Simulation summary

Q: What does HSE06 give for a neutral vacant Mg site (6-fold site) in monoclinic TiMg4SiO8 [C2/m, monoclinic] (vs. pure elements, 28 atoms/cell) (remark: doubtful: it includes the strain energy of another functional's geometry)?
A: The formation energy is 9.30 eV.

Q: What does TM give for a neutral Ga-on-Sc antisite (next to 4 Cu, 1 Ga, 3 Ru and 6 Sc) in rhombohedral GaCu2RuSc4 [R-3m, rhombohedral] (vs. pure elements, 32 atoms/cell) (remark: doubtful: it includes the strain energy of another functional's geometry)?
A: The formation energy is 0.40 eV.

Task: estimate the MS-B86bl result for a neutral vacant Ir site in orthorhombic Ga2IrHf5 [Fmmm, orthorhombic] (vs. pure elements, 32 atoms/cell) (remark: doubtful: it includes the strain energy of another functional's geometry).
Answer: formation energy 3.87 eV

Q: What does LDA give for a neutral La vacancy (next to 4 As and 2 Se) in La4As3Se [P2/c] (32-atom cell, from the pure elements) (remark: doubtful: it includes the strain energy of another functional's geometry)?
A: The formation energy is 5.03 eV.

Q: What does mBEEF give for a neutral Sr interstitial in SrCa2YSe4 [P2/m] (32-atom cell, from the pure elements) (remark: doubtful: it includes the strain energy of another functional's geometry)?
A: The formation energy is 5.16 eV.

Task: estimate the HSE06 result for a neutral vacant Si site in orthorhombic Pd5Si [Cmcm, orthorhombic] (supercell of 36 atoms, under silicon-rich conditions) (remark: doubtful: it includes the strain energy of another functional's geometry).
Answer: formation energy 2.76 eV

Task: estimate the optB88-vdW result for a neutral vacant Ir site in cubic Ir2Sr2O7 [Fd-3m, cubic] (vs. pure elements, 44 atoms/cell) (remark: doubtful: it includes the strain energy of another functional's geometry).
Answer: formation energy 5.43 eV

Task: estimate the HSE06 result for a neutral vacant K site in monoclinic RuK2Br6 [C2/m, monoclinic] (vs. pure elements, 36 atoms/cell) (remark: doubtful: it includes the strain energy of another functional's geometry).
Answer: formation energy 4.77 eV

Q: What does HSE06 give for a neutral Pt interstitial in SrScPt2Zn [I-4m2] (25-atom cell, from the pure elements) (remark: doubtful: it includes the strain energy of another functional's geometry)?
A: The formation energy is 0.91 eV.

Task: estimate the PET-OMAD-S (machine-learned potential) result for a neutral vacant Pd site (site 3 of 3) in orthorhombic CuAu2Pd5 [Pbam, orthorhombic] (vs. pure elements, 32 atoms/cell).
Answer: formation energy 1.30 eV

Q: What does HSE06 give for neutral interstitial H in triclinic ScAgH4Cr2O10 [P-1, triclinic] (vs. pure elements, 36 atoms/cell)?
A: The formation energy is -1.01 eV.

Q: What does LDA give for a neutral H interstitial in Ca2Ni4AlSi3 [P-4m2] (30-atom cell, from the pure elements) (remark: doubtful: it includes the strain energy of another functional's geometry)?
A: The formation energy is -0.52 eV.

Q: What does HSE06 give for a neutral Ca-on-Ag antisite (site 1 of 3) in monoclinic Al6Ag6Ca [C2/m, monoclinic] (vs. pure elements, 26 atoms/cell) (remark: doubtful: it includes the strain energy of another functional's geometry)?
A: The formation energy is -0.82 eV.

Q: What does MACE-MPA-0+D3(BJ) (machine-learned potential) give for a neutral vacant N site (site 1 of 3) in tetragonal GaIn2N3 [P-4m2, tetragonal] (vs. pure elements, 48 atoms/cell)?
A: The formation energy is 1.99 eV.

Q: What does PBEsol give for a neutral vacant Sr site (8-fold site) in tetragonal Ti2Sr2O5 [P4/mmm, tetragonal] (vs. pure elements, 36 atoms/cell)?
A: The formation energy is 3.45 eV.

Q: What does MACE-MPA-0 (machine-learned potential) give for a neutral Ru-on-Pt antisite in tetragonal PtRuCaSi2 [I-4m2, tetragonal] (vs. pure elements, 25 atoms/cell)?
A: The formation energy is 0.64 eV.

Q: What does r2SCAN give for a neutral vacant O site (next to 2 Ta) in tetragonal TaSr2O4 [I4/mmm, tetragonal] (vs. pure elements, 35 atoms/cell) (remark: doubtful: it includes the strain energy of another functional's geometry)?
A: The formation energy is 5.44 eV.

Task: estimate the PET-OMat-S (machine-learned potential) result for a neutral V-on-Ni antisite (next to 2 Ni, 4 V and 6 Zr) in ZrVNi [Amm2] (36-atom cell, from the pure elements).
Answer: formation energy 0.73 eV

Task: estimate the MACE-MPA-0 (machine-learned potential) result for a neutral Hg-on-Te antisite in tetragonal Hg2CdSeTe2 [I-4m2, tetragonal] (vs. pure elements, 30 atoms/cell).
Answer: formation energy 1.65 eV

Q: What does r2SCAN+rVV10 give for a neutral Ca-on-As antisite in hexagonal Ni2YCaAs2 [P63/mmc, hexagonal] (vs. pure elements, 36 atoms/cell)?
A: The formation energy is 4.82 eV.

Task: estimate the PBEsol result for a neutral vacant Mg site in orthorhombic AlPtMg [Pnma, orthorhombic] (vs. pure elements, 24 atoms/cell).
Answer: formation energy 2.34 eV

Task: estimate the HSE06 result for a neutral vacant In site in trigonal In3Pd2Ca3Ge [P31m, trigonal] (vs. pure elements, 27 atoms/cell) (remark: doubtful: it includes the strain energy of another functional's geometry).
Answer: formation energy 1.32 eV

Q: What does mBEEF give for a neutral vacant Si site in tetragonal Y3Si2 [P4/mbm, tetragonal] (supercell of 30 atoms, under yttrium-rich conditions) (remark: doubtful: it includes the strain energy of another functional's geometry)?
A: The formation energy is 0.59 eV.

Task: estimate the HSE06 result for a neutral Sn-on-Pb antisite (site 1 of 2) in triclinic Sn2CdPb3S6 [P-1, triclinic] (vs. pure elements, 36 atoms/cell) (remark: doubtful: it includes the strain energy of another functional's geometry).
Answer: formation energy 0.41 eV